DFT results

Task: estimate the TASK result for half-Heusler PdTiGe.
Answer: orientationally averaged effective hole mass (harmonic average) 0.689 m0